Computed values

[transition-state theory on rev-vdW-DF2//r2SCAN+rVV10] 2×1-reconstructed Ge(100) with each dimer atom terminated by one H, reaction Ge-H* + TiCl4 → Ge-Cl* + TiHCl3 (ligand's swap with surface hydrogen), in-plane supercell area 1.28 nm² (remark: not checked against measurements; the products lie above the transition state): log10 of the rate in s⁻¹ per unoccupied site for gas-phase reactant at 1 Torr crossing the barrier at 100 °C = -8.3, log10 of the rate in s⁻¹ per unoccupied site for gas-phase reactant at 1 Torr crossing the barrier at 200 °C = -6.3, log10 of the rate in s⁻¹ per unoccupied site for gas-phase reactant at 1 Torr crossing the barrier at 300 °C = -5.0, log10 of the rate in s⁻¹ per unoccupied site for gas-phase reactant at 1 Torr crossing the barrier at 400 °C = -4.0, log10 of the surface reaction rate constant in s⁻¹, starting from the adsorbed state, at 100 °C = -1.2, log10 of the surface reaction rate constant in s⁻¹, starting from the adsorbed state, at 200 °C = 1.6
[B3LYP-D4/C-PCM] the second transition state in the aqueous cleavage of the Zr-O bond of Zr(OH)F2-OZr(OH)3 (a cluster model of ZrO2) by H3PO4, 3 further explicit waters, etchant at 1 mol/L, a path on which the metal first binds the new group; at this point: H transfer: distance between the central Zr and the leaving O = 2.068 Å, abs(ν_imag) = 928 1/cm
[transition-state theory with Eckart tunneling on CCSD(T)//ωB97X-D3(BJ)] metathesis reaction GeH4 + Al(CH3)2Cl → GeH3Cl + AlH(CH3)2 in the gas phase (remark: not checked against measurements; its basis overbinds saddles with such heavy atoms, so the barrier is probably too low): base-10 logarithm of the limiting high-pressure rate constant k_∞ in cm³ molecule⁻¹ s⁻¹ at 100 °C = -29.0, base-10 logarithm of the limiting high-pressure rate constant k_∞ in cm³ molecule⁻¹ s⁻¹ at 200 °C = -25.6, base-10 logarithm of the limiting high-pressure rate constant k_∞ in cm³ molecule⁻¹ s⁻¹ at 300 °C = -23.4, base-10 logarithm of the limiting high-pressure rate constant k_∞ in cm³ molecule⁻¹ s⁻¹ at 400 °C = -21.9
[B3LYP-D4/C-PCM with 12 explicit outer waters] [Sn(C2H7O7P2)(H2O)3]⁺ dissolved in water, seesaw, singlet, ligand bound by 1 phosphoryl O, protonated at alcohol O and phosphoryl O ×3; ligand, in any protonation state: 1-hydroxyethane-1,1-diphosphonate: average Sn–O(phosphoryl) bond length = 2.139 Å, ⟨r(Sn–OH2)⟩ = 2.449 Å, number of hydrogen bonds donated to outer-sphere water molecules = 6, no. of H-bonds accepted from outer H₂O = 5